Simulation summary

At the r2SCAN meta-GGA level, orthorhombic LaYO3 in Pnma shows a crystal density of 6.00 g/cc, a decomposition energy (negative if stable) of 16 meV per atom and a cohesive energy of 7.08 eV per atom.
At the r2SCAN meta-GGA level, InTiO in P4/nmm shows a crystal density of 6.15 g/cc, a decomposition energy (negative if stable) of 326 meV per atom, a cohesive energy of 4.85 eV per atom and a density of states at the Fermi level of 0.61 per eV per atom.